{"formula": "CdHg2Se3", "sg": "C2", "xc": "PBEsol", "average distance from Cd to its 4 nearest neighbors [Å]": 2.681}
{"formula": "ZnCdHg2S4", "sg": "Pm", "case": "2/2 superlattice", "xc": "PBEsol", "average distance from Cd to its 4 nearest neighbors [Å]": 2.510, "average distance from Zn to its 4 nearest neighbors [Å]": 2.365}